crystal, symmetry, method, remark, result, lab value
zircon-type TbPO4, -, r²SCAN shifted to the HSE06 gap, -, refractive index at long wavelengths 1.74; electronic permittivity 3.01; refractive index at 589 nm 1.75; birefringence at long wavelengths 0.074; birefringence at 589 nm 0.076; Abbe number 72, "refractive index = 1.677 (at 589 nm, in the basal plane)"
NiAuSn2, P-3m1, r2SCAN, -, bulk modulus 110 GPa, -
Ca2Ni3RhP4, P-4m2, r2SCAN, -, density 5.45 g/cm³, -
Rb2Tl3InBr6, C2/m, r²SCAN+rVV10, -, volume 37.2 Å³/atom, -
Ir2NbSi, Cmcm, r2SCAN, -, volume 14.8 Å³/atom, -
CsCl-type PdBe, -, r2SCAN, -, states at the Fermi level per eV per atom of its element (Pd 4d) 0.46, -
Sc4Au3Sn, R-3m, r2SCAN, -, states at the Fermi level 0.48 per eV per atom, -
Y2CuB4O10, P21/c, r2SCAN, -, mean electron effective mass 18.00 m_e, -
NiRh3In4, I4/mmm, r2SCAN, elastically unstable, elastic constant (C11) 254 GPa; elastic constant (C12) 88.5 GPa; elastic constant (C13) 140 GPa; elastic constant (C33) 210 GPa; elastic constant (C44) 77.3 GPa; elastic constant (C66) -14.4 GPa, -
LiFe(SO4)2, P2_1, r²SCAN+U, -, electron density of states mass 25 m_e; effective density of conduction states at 300 K 3.1e+21 per cm³; distance to the next conduction band of its spin 0.04 eV; hole mass 4.0 m_e; hole density of states mass 4.7 m_e; effective density of valence states at 300 K 2.6e+20 per cm³, -
BaSrCu2O4, P4/mmm, r²SCAN+U, -, "electrons per atom (filled shells, Ba 5p) 5.9; band centre from the valence band top (filled shells, Ba 5p) -10.97 eV; electrons per atom (filled shells, Cu 3d) 9.3; band centre from the valence band top (filled shells, Cu 3d) -4.08 eV; electrons per atom (filled shells, O 2p) 5.3; band centre from the valence band top (filled shells, O 2p) -2.13 eV", -
KCuMgSe2, P2/c, r²SCAN+rVV10, -, nearest neighbours (Cu–Se) 2.25 Å; nearest neighbours (Mg–Se) 2.59 Å; nearest neighbours (K–Se) 3.39 Å, -
Na2TlBO3, Pmmn, r2SCAN, -, energy above hull 15 meV/atom; cohesive energy 4.61 eV/atom; density 5.42 g/cm³; formation energy with spin-orbit coupling -1.884 eV/atom, -
BaCuScTe3, Cmcm, HSE06, -, calculated band gap 0.85 eV, -
Ca3LaCo8P8, P4/mmm, r2SCAN, -, mean Bader charge (Ca) 1.38 e; mean Bader charge (La) 1.55 e; mean Bader charge (Co) 0.06 e; mean Bader charge (P) -0.78 e, -
Ti2VS4, C2/m, r2SCAN, -, states at the Fermi level 0.31 per eV per atom, -